DFT results

[PET-MAD-S 1.6 (machine-learned potential)] MgHfSi2O7 (C2), -1.2% biaxial strain in the (010) plane: volume per atom = 11 Å³/atom
[SevenNet-l3i5 (machine-learned potential)] Li2PbO2 (C2/c, monoclinic) (remark: doubtful: it relaxed to a cell whose proportions differ from the given one's by over 8%): enthalpy of formation = -1.4 eV atom⁻¹
[WC] La2Ru3Fe3Si4 (P2/m, monoclinic): magnetic moment = 0.3 μ_B/atom
[r2SCAN] Ba3SnHf2O9 (P4/mmm): C13 = 89.51 GPa, C33 = 325.0 GPa, C44 = 100.3 GPa
[LAK] Pd3Si2 (P-6m2, hexagonal) (remark: doubtful: it relaxed to a cell whose proportions differ from the given one's by over 8%): volume per atom = 16 Å³/atom
[WC] WSe2, 2D slab: computed energy band gap = 1.5 eV
[PET-OMat-S (machine-learned potential)] KMgP (P4/nmm): wavenumber of the lowest-lying optical phonon at the Brillouin zone centre (negative if imaginary) = 103.1 cm-1
[PBE] Zr3Si3N8 (P-6), +1.6% biaxial strain in the (0001) plane: a = 8.533 Å, cell parameter along the c axis = 3.145 Å, crystallographic density Dx = 3.935 g/cm^3, mean nearest-neighbour distance = 1.857 Å, minimum first-shell coordination distance d_min of Zr = 2.018 Å, longest Zr–neighbour distance in the first coordination sphere = 2.141 Å